Simulation summary

tetragonal Co1 Mg2 Sc2 (I4/mmm, No. 139)
functional: PET-OMat-S (machine-learned potential)
GH: 30.52 GPa
Hill-averaged Young's modulus: 76.63 GPa
elastic constant C11: 113.7 GPa
elastic constant C12: 20.78 GPa
elastic constant C13: 38.44 GPa
elastic constant C33: 60.33 GPa

rhombohedral Cd3 Hg2 Se5 (R3m, No. 160)
functional: DFT-PBEsol
ΔHf: -0.41 eV/atom

HCl (Pnma)
functional: r²SCAN+D3(BJ)
harmonic mean of the directional hole effective masses: 1.570 m₀

MoPtCo (P21/m)
functional: DFT-PBEsol
total magnetic moment per atom: 0.19 Bohr magnetons per atom